Simulation summary

Compound, Symmetry, Method, Density of electronic states g(E) within roughly 0.2 eV on either side of the Fermi level [states/eV per atom]
W3Ni2Al4, C222, PBE, 0.719